First-principles data

With r²SCAN+D3(BJ), we obtain for a sheet of ScSbSe2Te (space group Cm) (3 layers) a calculated band gap of 0.00 eV.